DFT results

## W (Im-3m, No. 229), freestanding (111) thin film (t = 0.46 nm), 5 atomic layers thick, [1-21] transport direction, T = 300 K
PBEsol + non-self-consistent spin-orbit coupling on rescaled r2SCAN geometries results
remark: not checked against measurements; very sensitive to the Fermi level
(σ/τ)/(σ/τ)_bulk at equal constant τ: 0.0634